Computed values

formula & symmetry & case & experimental value & theory & calculated VBM–CBM gap [eV] \\
\hline
PtPdSe$_2$S$_2$ & - & two-dimensional (2D) nanosheet, -0.8% biaxial strain in its plane & - & hybrid DFT (HSE06) & 2.12 \\
2H-WSe$_2$ & P6$_3$/mmc & -4.5% uniaxial strain along [0001] & unstrained WSe2 (2H, P63/mmc): band gap = 1.2 eV (bulk, indirect) & DFT (LDA) & 0.61 \\